{"formula": "Ge2Si7C3", "sg": "Cm", "case": "neutral C vacancy (V_C) (site 2 of 3), 36-atom supercell, elemental reference states", "xc": "r2SCAN meta-GGA", "formation energy [eV]": 0.77}
{"formula": "8H-zinc monosulfide", "sg": "P63mc", "case": "Sb incorporated on the S sublattice (Sb_S) (site 3 of 4), 1 in every 24 substituted", "xc": "DFT (PBE)", "remark": "doubtful: the moment doesn't fit the electron count, so bands are partly filled on this k-mesh", "computed widest gap near the Fermi level [eV]": 1.058, "computed gap between filled and empty levels [eV]": 0.000, "experimental value": "undoped ZnS (8H, P63mc): band gap 3.83 eV"}